Simulation summary

r2SCAN+rVV10 gives PdS(101) grown on cubic ZrO2(110) an ideal work of separation (W_sep) of 1.03 J m-2, a smallest cross-interface atomic separation of 2.08 Å and an interfacial dipole energy of 0.54 eV.

r2SCAN+rVV10 gives Pt2Si(101) grown on InBi(001) an ideal work of separation (W_sep) of 1.34 J m-2, a smallest cross-interface atomic separation of 2.73 Å and a ΔΦ (Pt2Si relative to InBi) of 0.58 eV.

dielectric-dependent PBE0 predicts that amorphous Sc0.7Si0.3O1.65 on 4H-SiC (remark: a learned potential made the glass) has a calculated band gap of the dielectric of 6.839 eV.

r2SCAN with HSE06 band edges gives IrZr on amorphous Al2O3 (remark: a learned potential made the glass; doubtful) a Schottky barrier height for holes of 4.663 eV.

r2SCAN+rVV10 with HSE06 band edges gives the SrTiN2(001)/hexagonal MoS2(0001) heterointerface a valence band offset ΔE_v (positive if lower in MoS2) of 0.68 eV and a conduction band offset ΔE_c (positive if lower in MoS2) of 1.15 eV.

r2SCAN+rVV10 with HSE06 band edges predicts that TaB2(10-12)/Ba2PdF6(100) (remark: this method failed a lab check: a barrier's change between two metals on one substrate) has a Schottky barrier height for electrons of 1.13 eV and a Schottky barrier height for holes of 2.90 eV.

r2SCAN+rVV10 gives Y2SiO5(11-1) grown on CdAs2(100) an ideal work of separation (W_sep) of 0.73 J m-2, a smallest cross-interface atomic separation of 2.20 Å and an interfacial dipole energy of -1.17 eV.

a dielectric-dependent hybrid with spin–orbit coupling gives the junction between Sr0.5Pb0.5Sn0.75Ti0.25O3 and La0.5Bi0.5In0.5Lu0.5O3 (substrate: Sr0.5Pb0.5Sn0.75Ti0.25O3(001)) (remark: this method failed a lab check: barrier for electrons) a conduction band offset ΔE_c (positive if lower in Sr0.5Pb0.5Sn0.75Ti0.25O3) of 0.412 eV.